Computed values

According to DFT-r2SCAN, MgAl2SiP4 [Pc, no. 7] has a high-frequency relative permittivity of 7.53, a lowest zone-centre optical mode frequency of 99 cm-1, a frequency of the highest optical mode at the Γ point (LO–TO splitting included) of 514 cm-1 and an average polar-mode frequency ⟨ω⟩ of 412 cm-1. At the r2SCAN+rVV10 level, TlInS2-II [R-3m] shows a density ρ of 6.69 g/cm^3, a formation energy ΔEcp relative to the most competing phases of -27 meV/atom and an E_coh per atom of 3.50 eV atom⁻¹. At the DFT-HSE06 level, the chromium rhodium fluoride CrRhF6 [P312, no. 149] (temperature: 300) (remark: without scattering by spins) shows a κph at 300 K along the most thermally conductive direction, from the BTE at the HSE06 level of 22.21 W m-1 K-1, an average lattice thermal conductivity without isotope scattering at 300 K from the Boltzmann transport equation using HSE06 of 17.48 W m-1 K-1, a κL along a at 300 K (HSE06, BTE) of 15.10 W m-1 K-1, a HSE06-BTE κl ∥ b at 300 K of 15.10 W m-1 K-1 and a lattice thermal cond. κ_latt ∥ c (T = 300 K, HSE06, Boltzmann eq.) of 22.21 W m-1 K-1. According to r2SCAN+U, Ni4MoO5 [I4/m] has a magnetic moment of 0.00 μB per atom. At the r2SCAN+rVV10 level, the indium selenide In3Se2 [R-3m, no. 166] shows a density ρ of 6.33 g/cm^3, a formation energy ΔEcp relative to the most competing phases of 40 meV/atom, an E_coh per atom of 3.15 eV atom⁻¹ and a DOS at the Fermi level of 0.24 per eV per atom. According to r2SCAN with the gap of HSE06, with independent particles, the palladium hafnium oxide Pd6HfO8 [Fm-3m, no. 225] (gap: HSE06, wavelength: 270, period: 109, width: 33, height: 163) has a film refractive index at 270 nm of 2.52 and a thin-film extinction coefficient (k) at λ = 270 nm of 1.62. At the DFT-r2SCAN level, TlCuCd2Sb2Se2S4 [I-42m, no. 121] shows an E_form of -0.49 eV atom⁻¹. According to r2SCAN+rVV10, ZrRuTe [F-43m] has an average volume per atom of 20.6 Å^3/atom.